shorted FeCAP made of (111)-oriented Pca21 Hf<sub>0.5</sub>Zr<sub>0.5</sub>O<sub>2</sub> and Ru(0001) electrodes, 6 cation planes thick, ordered alloy, hcp Ru strained to fit the film, abrupt single-domain model, polarization counted from cubic fluorite, with In in place of all the outermost cations and 1/2 O removed for each outermost cation at its top interface, polarized toward the top interface, at the interface that the polarization points toward / r²SCAN+rVV10 (remark: not checked against measurements) / distance along the interface normal from the film's last cations to the 1st electrode layer 2.61 Å / buckling Δz of the first electrode plane 0.06 Å / net charge of the nearer electrode half by Bader partitioning, normalised to interface area 0.68 e/nm² / average Bader charge of the film's outermost O atoms -1.11 e / z(outermost O) − z(outermost cations) in the film (z pointing outward) 1.37 Å
shorted FeCAP made of (111)-oriented Pca21 ZrO<sub>2</sub> and Ru(0001) electrodes, 6 cation planes thick, hcp Ru strained to fit the film, abrupt single-domain model, polarization counted from cubic fluorite, with 1/2 H added for each outermost cation at its top interface, polarized toward the top interface, at the interface that the polarization points toward / r²SCAN+rVV10 (remark: not checked against measurements) / distance along the interface normal from the film's last cations to the 1st electrode layer 2.90 Å / buckling Δz of the first electrode plane 0.12 Å / net charge of the nearer electrode half by Bader partitioning, normalised to interface area 0.68 e/nm² / average Bader charge of the film's outermost H atoms -0.41 e / average Bader charge of the film's outermost O atoms -1.28 e / z(outermost H) − z(outermost cations) in the film (z pointing outward) 1.34 Å
a shorted capacitor of polar (Pca21) HfO2 (001) between Ti-ended TiC(111) electrodes, 8 cation planes thick, rock-salt TiC strained to fit the film, abrupt single-domain model, polarization counted from cubic fluorite, at the interface that the polarization points toward / r²SCAN+rVV10 (remark: not checked against measurements; the film became distorted at an interface; the film reconstructed here) / distance along the interface normal from the film's last cations to the 1st electrode layer 2.69 Å / buckling Δz of the first electrode plane 0.14 Å / net charge of the nearer electrode half by Bader partitioning, normalised to interface area 6.04 e/nm² / average Bader charge of the film's outermost O atoms -1.38 e / z(outermost O) − z(outermost cations) in the film (z pointing outward) 1.53 Å
shorted capacitor with tetragonal (P42/nmc) Hf<sub>0.5</sub>Zr<sub>0.5</sub>O<sub>2</sub>(100) meeting the terminal Ta plane of TaN(111) at both interfaces, 8 cation planes thick, ordered alloy, clamped to the polar phase's lattice, pseudocubic indices, fourfold axis in the plane along the polar phase's long axis, rock-salt TaN strained to fit the film, abrupt single-domain model, at the wider of its two interfaces / r²SCAN+rVV10 (remark: not checked against measurements; some inner layers became distorted; an electrode reconstructed) / distance along the interface normal from the film's last cations to the 1st electrode layer 2.72 Å / buckling Δz of the first electrode plane 0.34 Å / net charge of the nearer electrode half by Bader partitioning, normalised to interface area 4.23 e/nm² / average Bader charge of the film's outermost O atoms -1.36 e / z(outermost O) − z(outermost cations) in the film (z pointing outward) 1.55 Å